DFT results

We ran r2SCAN+D4 on a (10-11)-oriented Li6UO6 surface (R-3m) (15.5 Å thin film) and found that its CBM depth below vacuum is 2.56 eV.
When LaFeO3 (perovskite, Pnma) is measured, the density is 6.631 g/cm³ (from unit-cell volume). When rhombohedral LaFeO3 is calculated with DFT (r2SCAN), the theoretical density is 6.624 g/cm³, the mean NN distance is 2.086 Å, the lattice parameter along the a axis is 5.605 Å, the length of lattice vector c is 13.42 Å and the mean bond length at the Fe site for 6-fold coordination is 2.009 Å.
When PbIn2O4 (Fd-3m) is calculated with DFT (LDA) (remark: doubtful: it includes the strain energy of another functional's geometry), the heat of formation is -1.68 eV atom⁻¹.
When a Cr dopant on a Mo site (12-fold site) in Mo3B2 (P4/mbm) (substituted fraction x = 1/18) is calculated with r2SCAN+rVV10, the substitutional energy is 0.01 eV.
We ran MACE-MPA-0 (machine-learned potential) on Ge substituting for Zn in wurtzite ZnTe (P63mc) (1 in 18) and found that its substitutional energy is 1.51 eV.
When the (101) surface of Mg2Pt (I4/mcm) (18.9 Å film) is calculated with DFT (LDA), the work function φ is 4.06 eV.
When a neutral Mg-on-Au antisite in KMgAuSe2 (P2/c) (30-atom cell) is calculated with DFT (r2SCAN), the mean radial shift ⟨Δr⟩ of the defect's first neighbours (negative if inward) is -0.238 Å and the maximum change in position of a host atom is 1.020 Å.
We ran OFR2 on a neutral missing Al atom in Mg2ScAu4Al (R-3m) (cell size N_atoms = 32) and found that its density of states within about 0.4 eV of the Fermi energy is 0.419 states/eV per atom.
We ran DFT (r2SCAN) on SnPb5SeTe2S3 (Pm) (remark: doubtful: two programs disagree under PBEsol) and found that its average electron effective mass is 0.57 m_e.
When MgYAl (P63/mmc) is calculated with DFT (LDA), the density of states within about 0.2 eV of the Fermi energy is 0.340 states/eV per atom.
When the (0001) surface of Ni2AgSn4 (R-3m) (8.8 Å film) is calculated with HSE12s, the work function φ is 4.32 eV.
When an isolated sheet of ZrSe5 (Cmcm) (1 ML) is calculated with PET-OMAD-S+D3(BJ) (machine-learned potential), the heat of formation is -0.56 eV atom⁻¹.
When ZrTiNi2Ge2 (R3m) is calculated with DFT (PBEsol), the volume per atom is 15.5 Å3/atom.
We ran hybrid DFT (HSE06) on a thin (10-10)-oriented layer of LiLaAg2P2 (roughly 15 angstroms thick, using the ordered phase's crystallographic axes, outermost silver atoms replaced by indium) and found that its theoretical Eg is 0.00 eV.
When a (11-20)-oriented ScInSe2 surface (R-3m) (7.7 Å thin film) is calculated with hybrid DFT (HSE06), the mean NN distance is 2.722 Å, the slab thickness d between the centres of the outermost atoms is 6.143 Å and the shortest interatomic distance is 2.557 Å.
We ran DFT (r2SCAN) on Fe2Co (P-3m1) and found that its density of states within about 0.4 eV of the Fermi energy is 0.439 states/eV per atom, its spin polarization around the Fermi energy is -41.52 % and its highest spin magnetic moment among all atomic sites is 2.850 Bohr magnetons.